Computed values

monolayer MoS<sub>2</sub> with 2.9 × 10¹⁴ cm⁻² of adsorbed fluorine (1.40 nm² cell) was studied in HSE06//r²SCAN+rVV10 (remark: a rebuilt layer, which a real surface needn't reach), where its VBM position of the slab on the absolute vacuum scale equals -6.16 eV and its lowest empty electronic level of the slab, measured from vacuum equals -5.39 eV.
The O atom (of those within 4 Å) whose 1s level changes most at an O vacancy holding one H (charge +1) in a-In-Zn-O (cation ratio In:Zn = 1:1) was studied in HSE06 ΔSCF on r²SCAN geometries (remark: not checked against measurements; a learned potential made the glass; some sites include a lasting rearrangement of the glass), where its 1-sigma scatter of the oxygen 1s core-electron binding energy shift (ΔCEBE) across 12 sites equals 0.27 eV.